DFT results

Compound & Case & Functional & Remark & Optical effective mass along a of the undoped host in the rigid-band approximation at the same electron concentration [m_0] & b-axis optical effective mass of the pure host with the Fermi level rigidly shifted to give the same electron density [m_0] & m$_{opt}$ along c* of the pristine host under rigid-band electron doping to the same carrier concentration [m_0] \\
\hline
β-phase Ga$_2$O$_3$ (C2/m) at a doping level of 3.2×10²¹ cm⁻³ (Ce substituting for 8.33% of the Ga atoms) & uncharged dopants in a regular array, each next to 6 oxygen atoms, r2SCAN lattice as before doping, SOC ignored & DFT-r2SCAN & the same calculation in HSE06 missed its lab check; dopant states pin the Fermi level, so the carrier count is an estimate & 0.360 & 0.357 & 0.347 \\
monoclinic β-Ga$_2$O$_3$ (C2/m) with 1.67% of the Ga atoms replaced by Ta (6.3×10²⁰ cm⁻³) & uncharged dopants in a regular array, each next to 6 oxygen atoms, r2SCAN lattice as before doping, SOC ignored & LAK on r2SCAN geometries & the same calculation in HSE06 missed its lab check & 0.400 & 0.393 & 0.386 \\
monoclinic β-Ga$_2$O$_3$ (C2/m) with 2.5% of the Ga atoms replaced by Zr (9.5×10²⁰ cm⁻³) & uncharged dopants in a regular array, each next to 6 oxygen atoms, r2SCAN lattice as before doping, SOC ignored & DFT-r2SCAN & the same calculation in HSE06 missed its lab check & 0.436 & 0.424 & 0.417 \\
β-phase Ga$_2$O$_3$ (C2/m) at a doping level of 1.6×10²¹ cm⁻³ (H substituting for 2.78% of the O atoms) & ordered array of neutral impurities, 3 nearest-neighbor Ga of which 1 tetrahedral, pure host's r2SCAN lattice, local symmetry C$_s$, spin-orbit coupling neglected & HSE06 on r2SCAN geometries & this method missed its lab check; another form is close in energy, and other methods may prefer it & 0.482 & 0.460 & 0.457 \\